First-principles data

1. SiO2-covered Si(001) (model #2), Si atom (bonded to 3 O at 1.62 to 1.66 Å and 1 Si at 2.53 Å; 1.3 Å from the defect's centre; 2.2 Å into the amorphous SiO2 from the interface) at an O vacancy (charge 0; 2.5 Å into the amorphous SiO2 from the interface) in a stack: r2SCAN ΔSCF on HSE06 geometries (remark: atoms' shifts narrowly missed their lab check; one small model of the interface; the frozen core made Si's shifts 12% too large in test molecules; includes this model's interface dipole) Si 2p core-level shift relative to the mean binding energy inside defect-free Si 3.46 eV